amorphous Zr61W39 | r2SCAN (remark: a learned potential made the glass; some cells are partly ordered; this method failed its lab check) | total thermal conductivity κ_tot at 600 K: 10.8 W/(m·K)
non-crystalline W52Zr48 | r2SCAN (remark: a learned potential made the glass; this method failed its lab check) | total thermal conductivity κ_tot at 600 K: 10.5 W/(m·K)
non-crystalline W78Ca22 | r2SCAN (remark: a learned potential made the glass; the alloy has partly unmixed; this method failed its lab check) | total thermal conductivity κ_tot at 600 K: 8.78 W/(m·K)
non-crystalline Zr65Au13Ni12Si10 | r2SCAN (remark: a learned potential made the glass; this method failed its lab check) | total thermal conductivity κ_tot at 100 K: 1.73 W/(m·K) | total thermal conductivity κ_tot at 150 K: 2.45 W/(m·K) | total thermal conductivity κ_tot at 200 K: 3.14 W/(m·K) | total thermal conductivity κ_tot at 250 K: 3.83 W/(m·K) | total thermal conductivity κ_tot at 400 K: 5.94 W/(m·K) | total thermal conductivity κ_tot at 500 K: 7.37 W/(m·K)
non-crystalline Zr62Cu38 | r2SCAN (remark: a learned potential made the glass; this method failed its lab check) | total thermal conductivity κ_tot at 600 K: 9.85 W/(m·K)
amorphous Zr78Si22 | r2SCAN (remark: a learned potential made the glass; this method failed its lab check) | total thermal conductivity κ_tot at 100 K: 1.80 W/(m·K) | total thermal conductivity κ_tot at 150 K: 2.54 W/(m·K) | total thermal conductivity κ_tot at 200 K: 3.26 W/(m·K) | total thermal conductivity κ_tot at 250 K: 3.96 W/(m·K) | total thermal conductivity κ_tot at 400 K: 6.07 W/(m·K) | total thermal conductivity κ_tot at 500 K: 7.50 W/(m·K)
amorphous W76B24 | r2SCAN (remark: a learned potential made the glass; this method failed its lab check) | total thermal conductivity κ_tot at 100 K: 1.99 W/(m·K) | total thermal conductivity κ_tot at 150 K: 2.82 W/(m·K) | total thermal conductivity κ_tot at 200 K: 3.63 W/(m·K) | total thermal conductivity κ_tot at 250 K: 4.41 W/(m·K) | total thermal conductivity κ_tot at 400 K: 6.78 W/(m·K) | total thermal conductivity κ_tot at 500 K: 8.37 W/(m·K)
amorphous Zr68P19Si8Pt5 | r2SCAN (remark: a learned potential made the glass; this method failed its lab check) | total thermal conductivity κ_tot at 100 K: 1.62 W/(m·K) | total thermal conductivity κ_tot at 150 K: 2.29 W/(m·K) | total thermal conductivity κ_tot at 200 K: 2.92 W/(m·K) | total thermal conductivity κ_tot at 250 K: 3.55 W/(m·K) | total thermal conductivity κ_tot at 400 K: 5.42 W/(m·K) | total thermal conductivity κ_tot at 500 K: 6.70 W/(m·K)
non-crystalline Zr59Ta34Ni7 | r2SCAN (remark: a learned potential made the glass; this method failed its lab check) | total thermal conductivity κ_tot at 600 K: 11.1 W/(m·K)
amorphous Zr80Ti20 | r2SCAN (remark: a learned potential made the glass; this method failed its lab check) | total thermal conductivity κ_tot at 100 K: 2.15 W/(m·K) | total thermal conductivity κ_tot at 150 K: 3.04 W/(m·K) | total thermal conductivity κ_tot at 200 K: 3.90 W/(m·K) | total thermal conductivity κ_tot at 250 K: 4.76 W/(m·K) | total thermal conductivity κ_tot at 400 K: 7.33 W/(m·K) | total thermal conductivity κ_tot at 500 K: 9.07 W/(m·K)
amorphous Mg70Zn30 | r2SCAN (remark: a learned potential made the glass; some cells are partly ordered; this method failed its lab check) | total thermal conductivity κ_tot at 100 K: 5.33 W/(m·K) | total thermal conductivity κ_tot at 150 K: 7.95 W/(m·K) | total thermal conductivity κ_tot at 200 K: 10.6 W/(m·K) | total thermal conductivity κ_tot at 250 K: 13.3 W/(m·K) | total thermal conductivity κ_tot at 400 K: 21.6 W/(m·K) | total thermal conductivity κ_tot at 500 K: 27.2 W/(m·K)
Zr72Ti18N10 glass | r2SCAN (remark: a learned potential made the glass; some cells are partly ordered; this method failed its lab check) | total thermal conductivity κ_tot at 100 K: 1.83 W/(m·K) | total thermal conductivity κ_tot at 150 K: 2.58 W/(m·K) | total thermal conductivity κ_tot at 200 K: 3.30 W/(m·K) | total thermal conductivity κ_tot at 250 K: 4.02 W/(m·K) | total thermal conductivity κ_tot at 400 K: 6.15 W/(m·K) | total thermal conductivity κ_tot at 500 K: 7.60 W/(m·K)
amorphous Mo52W33B15 | r2SCAN (remark: a learned potential made the glass; this method failed its lab check) | total thermal conductivity κ_tot at 600 K: 11.9 W/(m·K)
amorphous W80Mo20 | r2SCAN (remark: a learned potential made the glass; some cells are partly ordered; this method failed its lab check) | total thermal conductivity κ_tot at 600 K: 12.6 W/(m·K)
non-crystalline Cu67W33 | r2SCAN (remark: a learned potential made the glass; the alloy has partly unmixed; some cells are partly ordered; this method failed its lab check) | total thermal conductivity κ_tot at 100 K: 2.36 W/(m·K) | total thermal conductivity κ_tot at 150 K: 3.33 W/(m·K) | total thermal conductivity κ_tot at 200 K: 4.26 W/(m·K) | total thermal conductivity κ_tot at 250 K: 5.18 W/(m·K) | total thermal conductivity κ_tot at 400 K: 7.99 W/(m·K) | total thermal conductivity κ_tot at 500 K: 9.91 W/(m·K)
amorphous Mo40Al23Y20Zr17 | r2SCAN (remark: a learned potential made the glass; this method failed its lab check) | total thermal conductivity κ_tot at 600 K: 8.88 W/(m·K)